First-principles data

MoZr8 (I4/mmm) by PBEsol (remark: without LO-TO splitting) -> ω_max(Γ) 188 1/cm